Calculated properties

- In4AsP3 (I-42m, tetragonal): r²SCANh magnetic moment per atom 0.00 Bohr magnetons per atom